r2SCAN gives Sc3Ga2Al (space group Cmmm) a width of hyperbolic range of 0.00 eV and a mean interband ε2 from 800 to 2500 nm of 26.
r²SCAN+rVV10 shifted to the HSE06 gap predicts that orthorhombic KH3Se2O6 (space group Pbcn) has an onset of direct absorption at 1 per μm of 6.13 eV, a computed onset above band gap of 0.05 eV, an onset of direct absorption at 10 per μm of 6.30 eV, a direct absorption at 589 nm of 0.00 per μm and an efficiency of an ideal solar cell 0.5 μm thick by direct absorption of 0.0 %.
r²SCAN shifted to the HSE06 gap gives orthorhombic PtTl2F5 (space group Immm) a refractive index at 589 nm (along a) of 3.79, a refractive index at 589 nm (along b) of 1.83 and a refractive index at 589 nm (along c) of 1.93.
r2SCAN predicts that monoclinic Y2C2Te (space group C2/c) has a bulk modulus of 78 GPa.
r²SCAN+U gives orthorhombic FeCuLiO4 (space group Imma) a formation energy of -1.3 eV/atom.
r2SCAN predicts that orthorhombic Sn3NiLa2 (space group Pmm2) has a formation energy of -0.7 eV/atom.
r2SCAN predicts that orthorhombic Al2Sr3Ge2 (space group Immm) has a states at the Fermi level per eV per atom of its element (Sr 4d) of 0.35, a states at the Fermi level per eV per atom of its element (Al 3p) of 0.20, a states at the Fermi level per eV per atom of its element (Ge 4s) of 0.002 and a states at the Fermi level per eV per atom of its element (Ge 4p) of 0.13.
r²SCAN+rVV10 gives tin-119 Mössbauer spectra of tetragonal SnSr3Cl8 (space group I4/mmm) an isomer shift against CaSnO3 or SnO2 (Sn) of 4.40 mm/s, a quadrupole splitting (Sn) of -0.01 mm/s, a field gradient Vzz (Sn) of 0.062 ×10²¹ V/m² and a field gradient's asymmetry (Sn) of 0.00.